Calculations on Au2K6Se3S (R3) with WC yield a conduction-band effective mass of 0.41 mₑ.
Calculations on B4PAs2Sb (Pmm2) with MS1 yield a conduction-band effective mass of 0.30 mₑ.
With DFT (PBEsol), we obtain for BiTaBaO6 (P312) a conduction-band effective mass of 0.47 mₑ.
With SG4, we obtain for Sn3Rh3Zr3Li2Na (Imm2) (remark: doubtful) a conduction-band effective mass of 2.34 mₑ.
With DFT (PBEsol), we obtain for ZnHg2Pb3S6 (P3m1) a conduction-band effective mass of 0.15 mₑ.
Calculations on Zn3MgSe3Te (P3m1) with r2SCAN meta-GGA yield a conduction-band effective mass of 0.15 mₑ.
With AM05, we obtain for NbTaGa2O8 (Cm) (remark: doubtful) a conduction-band effective mass of 1.74 mₑ.
Calculations on Mg3Sr2O5 (Immm) with HISS yield a conduction-band effective mass of 0.51 mₑ.